- In2Ga2Sb3P [Cmm2], 1 + 1 superlattice: r²SCAN density 5.386 g/cm³, mean distance to the nearest neighbour 2.574 Å, lattice constant a 8.684 Å, lattice constant b 8.749 Å, lattice constant c 6.212 Å, mean distance from In to its 4 nearest neighbours 2.746 Å
- SbNbCS [#44]: GGA-PBEsol density 6.459 g/cm³, mean distance to the nearest neighbour 2.346 Å, lattice constant a 3.070 Å, lattice constant b 3.089 Å, lattice constant c 14.03 Å, mean distance from Sb to its 6 nearest neighbours 2.811 Å
- Sr2Pd4As2SbP [P4mm], 2 + 2 superlattice: GGA-PBE density 7.240 g/cm³, mean distance to the nearest neighbour 2.694 Å, lattice constant a 4.440 Å, lattice constant c 21.03 Å, mean distance from Sb to its 5 nearest neighbours 2.697 Å, mean distance from P to its 5 nearest neighbours 2.480 Å
- zinc-blende aluminum arsenide [#216]: GGA-PBE density 3.594 g/cm³, mean distance to the nearest neighbour 2.482 Å, lattice constant a 5.732 Å, mean distance from As to its 4 nearest neighbours 2.482 Å; vs measured: density 3.731 g/cm³ (cubic, single crystal), a = 5.66 Å (zincblende, 291 K)
- V₂GaP [#194]: GGA-PBE density 5.693 g/cm³, mean distance to the nearest neighbour 2.384 Å, lattice constant a 3.347 Å, lattice constant c 12.18 Å, mean distance from P to its 6 nearest neighbours 2.297 Å
- hcp magnesium [#194]: GGA-PBEsol density 1.796 g/cm³, lattice constant a 3.188 Å, mean distance from Mg to its 12 nearest neighbours 3.168 Å; vs measured: density 1.74 g/cm³ (hex), a = 3.2, c = 5.2 Å (hexagonal, 293 K)
- α-titanium [#194]: GGA-PBEsol density 4.778 g/cm³, mean distance to the nearest neighbour 2.838 Å, lattice constant a 2.893 Å, lattice constant c 4.589 Å, mean distance from Ti to its 12 nearest neighbours 2.866 Å; vs measured: density 4.508 g/cm³ (α (hcp), 298 K), a = 2.95, c = 4.683 Å (α, hcp, commercially pure)
- Ni₆GaGe [#123], 2 + 2 superlattice: GGA-PBE density 8.936 g/cm³, mean distance to the nearest neighbour 2.521 Å, lattice constant a 3.580 Å, lattice constant c 14.34 Å, mean distance from Ga to its 12 nearest neighbours 2.537 Å, mean distance from Ge to its 12 nearest neighbours 2.529 Å
- rock-salt hafnium nitride [#225]: GGA-PBEsol density 13.97 g/cm³, lattice constant a 4.507 Å, mean distance from Hf to its 6 nearest neighbours 2.253 Å; vs measured: density 13.6 g/cm³ (NaCl type), a = 4.51 Å (NaCl type, powder, 302 K, X-ray diffraction)
- ZnCdSeTe [#156], 1 + 1 superlattice: GGA-PBEsol density 5.723 g/cm³, mean distance to the nearest neighbour 2.536 Å, lattice constant a 4.282 Å, lattice constant c 7.024 Å, mean distance from Cd to its 4 nearest neighbours 2.673 Å, mean distance from Zn to its 4 nearest neighbours 2.579 Å
- Ru₂NiPtGeSi₃ [#6], 2 + 2 superlattice: GGA-PBE density 9.037 g/cm³, mean distance to the nearest neighbour 2.407 Å, lattice constant a 6.312 Å, lattice constant b 3.144 Å, lattice constant c 11.35 Å, β of the conventional cell 90.11 °
- ScInN2 [P3m1], 1 + 1 superlattice: GGA-PBEsol density 5.303 g/cm³, mean distance to the nearest neighbour 2.107 Å, lattice constant a 3.531 Å, lattice constant c 5.444 Å, mean distance from In to its 4 nearest neighbours 2.153 Å, mean distance from Sc to its 4 nearest neighbours 2.099 Å
- ordered Mo₀.₅W₀.₅O₃ [#99], 1 + 1 superlattice: r²SCAN density 5.553 g/cm³, mean distance to the nearest neighbour 1.804 Å, lattice constant a 5.277 Å, lattice constant c 4.036 Å, mean distance from W to its 5 nearest neighbours 1.862 Å, mean distance from Mo to its 5 nearest neighbours 1.853 Å
- TiVSiGe [Pmmn], 1 + 1 superlattice: r²SCAN density 5.766 g/cm³, mean distance to the nearest neighbour 2.520 Å, lattice constant a 3.509 Å, lattice constant b 4.424 Å, lattice constant c 7.404 Å, mean distance from Si to its 12 nearest neighbours 2.723 Å
- 2H-CuGaO2 [P63/mmc]: GGA-PBEsol density 6.271 g/cm³, mean distance to the nearest neighbour 1.882 Å, lattice constant a 2.974 Å, lattice constant c 11.43 Å, mean distance from Ga to its 6 nearest neighbours 1.993 Å; vs measured: CuGaO2 (R-3m): density 6.034 g/cm³ (X-ray)
- MoVSe4 [P-6m2]: rev-vdW-DF2 density 6.319 g/cm³, mean distance to the nearest neighbour 2.516 Å, lattice constant a 3.311 Å, lattice constant c 12.81 Å, mean distance from Se to its 3 nearest neighbours 2.516 Å
- Hf₂PtAl [#47]: r²SCAN density 13.33 g/cm³, mean distance to the nearest neighbour 2.878 Å, lattice constant a 3.137 Å, lattice constant b 3.959 Å, lattice constant c 5.810 Å, mean distance from Al to its 12 nearest neighbours 2.958 Å
- ZrWN₂ [#164], 3 + 3 superlattice: GGA-PBEsol density 11.47 g/cm³, mean distance to the nearest neighbour 2.216 Å, lattice constant a 2.959 Å, lattice constant c 17.37 Å, mean distance from W to its 6 nearest neighbours 2.199 Å, mean distance from Zr to its 6 nearest neighbours 2.281 Å
- ordered In₀.₅Ga₀.₅P [#26], 1 + 1 superlattice: GGA-PBE density 4.352 g/cm³, mean distance to the nearest neighbour 2.433 Å, lattice constant a 4.030 Å, lattice constant b 7.019 Å, lattice constant c 6.649 Å, mean distance from In to its 4 nearest neighbours 2.563 Å
- In₄AlGaN₆ [#7], 2 + 2 superlattice: GGA-PBEsol density 6.354 g/cm³, mean distance to the nearest neighbour 2.025 Å, lattice constant a 8.384 Å, lattice constant b 6.789 Å, lattice constant c 5.877 Å, β of the conventional cell 90.01 °
- NiPdGeSi [Pm], 2 + 2 superlattice: GGA-PBE density 7.633 g/cm³, mean distance to the nearest neighbour 2.391 Å, lattice constant a 6.015 Å, lattice constant b 3.498 Å, lattice constant c 10.99 Å, β of the conventional cell 90.03 °
- ordered AlAs₀.₅P₀.₅ [#47], 3 + 3 superlattice: GGA-PBE density 3.799 g/cm³, mean distance to the nearest neighbour 2.547 Å, lattice constant a 3.636 Å, lattice constant b 5.199 Å, lattice constant c 11.09 Å, mean distance from P to its 6 nearest neighbours 2.551 Å
- ordered MgSe₀.₅S₀.₅ [#123], 1 + 1 superlattice: r²SCAN density 3.494 g/cm³, mean distance to the nearest neighbour 2.665 Å, lattice constant a 3.773 Å, lattice constant c 5.330 Å, mean distance from Se to its 6 nearest neighbours 2.667 Å, mean distance from S to its 6 nearest neighbours 2.667 Å
- HfTiZr₂N₄ [#187], 1 + 1 superlattice: GGA-PBE density 8.448 g/cm³, mean distance to the nearest neighbour 2.240 Å, lattice constant a 3.128 Å, lattice constant c 10.79 Å, mean distance from Hf to its 6 nearest neighbours 2.258 Å, mean distance from Ti to its 6 nearest neighbours 2.203 Å
- Ti₂PdPtGeSi [#25], 1 + 1 superlattice: GGA-PBE density 7.926 g/cm³, mean distance to the nearest neighbour 2.557 Å, lattice constant a 4.189 Å, lattice constant b 4.197 Å, lattice constant c 5.935 Å, mean distance from Pt to its 8 nearest neighbours 2.573 Å
- Al2SbAs [P-4m2], 1 + 1 superlattice: GGA-PBE density 3.886 g/cm³, mean distance to the nearest neighbour 2.560 Å, lattice constant a 4.232 Å, lattice constant c 5.980 Å, mean distance from As to its 4 nearest neighbours 2.527 Å, mean distance from Sb to its 4 nearest neighbours 2.658 Å
- PtNi₂Cu [#156]: GGA-PBEsol density 12.85 g/cm³, mean distance to the nearest neighbour 2.481 Å, lattice constant a 2.605 Å, lattice constant c 8.265 Å, mean distance from Pt to its 12 nearest neighbours 2.633 Å
- BaAl₂PbSi [#156]: GGA-PBE density 5.049 g/cm³, mean distance to the nearest neighbour 2.771 Å, lattice constant a 4.456 Å, lattice constant c 8.157 Å, mean distance from Ba to its 9 nearest neighbours 3.556 Å
- Ti2CuRuNi2Al2 [P4mm], 2 + 2 superlattice: GGA-PBE density 6.606 g/cm³, mean distance to the nearest neighbour 2.577 Å, lattice constant a 3.043 Å, lattice constant c 23.44 Å, mean distance from Ru to its 14 nearest neighbours 2.776 Å, mean distance from Cu to its 14 nearest neighbours 2.797 Å
- CoIrNi₂Cu₄ [#7], 2 + 2 superlattice: GGA-PBE density 10.78 g/cm³, mean distance to the nearest neighbour 2.522 Å, lattice constant a 8.420 Å, lattice constant b 5.111 Å, lattice constant c 4.460 Å, β of the conventional cell 90.03 °
- AlGaB2P4 [P3m1], 1 + 1 superlattice: GGA-PBEsol density 3.208 g/cm³, mean distance to the nearest neighbour 2.077 Å, lattice constant a 3.488 Å, lattice constant c 11.90 Å, mean distance from Ga to its 4 nearest neighbours 2.268 Å, mean distance from Al to its 4 nearest neighbours 2.290 Å
- arsenic sulfoiodide [#62]: r2SCAN+D3(BJ) density 4.717 g/cm³, mean distance to the nearest neighbour 2.484 Å, lattice constant a 8.507 Å, lattice constant b 3.859 Å, lattice constant c 10.03 Å, mean distance from As to its 3 nearest neighbours 2.456 Å